Computed values

CrIrTa2 [P4/mmm, no. 123], -3.6% (001) biaxial strain
functional: DFT-HSE06
density of states within about 0.2 eV of the Fermi energy: 0.346 states/eV per atom
Fermi-surface average of vF: 4.855 10⁵ m/s

CuHfNi3Zn [R3m, no. 160]
functional: N12
density of states within about 0.2 eV of the Fermi energy: 0.603 states/eV per atom

Al3TaTi2 [Cmmm, no. 65]
functional: DFT-PBEsol
remark: doubtful: the average over energy may be far from the value at the Fermi level itself, and can even change the other way
density of states within about 0.2 eV of the Fermi energy: 0.674 states/eV per atom

VPt2S6 [C2/m]
functional: r2SCAN+D3(BJ)
remark: doubtful: the run may have ended in a false, metastable or unconverged electronic or spin state
density of states within about 0.2 eV of the Fermi energy: 0.307 states/eV per atom
electron spin polarization in an energy window around EF: 66.74 %
largest single-site spin moment (m_max): 1.145 Bohr magnetons

NbO4Sr2 [I4/mmm, no. 139]
functional: r2SCAN+rVV10
density of states within about 0.2 eV of the Fermi energy: 0.411 states/eV per atom

AgMg6Zn [I4/mmm, no. 139]
functional: LDA (VWN)
density of states within about 0.2 eV of the Fermi energy: 0.367 states/eV per atom

L12 Au3Li
functional: DFT-HSE06
density of states within about 0.2 eV of the Fermi energy: 0.294 states/eV per atom
Fermi-surface average of vF: 8.675 10⁵ m/s

BaPdAsO6 [P312]
functional: rev-vdW-DF2
density of states within about 0.2 eV of the Fermi energy: 0.646 states/eV per atom

AgTaTe3 [Cmcm, no. 63]
functional: BEEF-vdW
density of states within about 0.2 eV of the Fermi energy: 0.180 states/eV per atom

NiAs-type CoSb [P63/mmc]
functional: r2SCAN+rVV10
density of states within about 0.2 eV of the Fermi energy: 0.587 states/eV per atom
Fermi-surface average of vF: 5.427 10⁵ m/s

AsGeMo [P4/nmm, no. 129], in the NbGeAs lattice
functional: MS0
density of states within about 0.2 eV of the Fermi energy: 0.706 states/eV per atom

CInNb2 [R-3m, no. 166]
functional: DFT-HSE06
density of states within about 0.2 eV of the Fermi energy: 0.367 states/eV per atom
Fermi-surface average of vF: 5.482 10⁵ m/s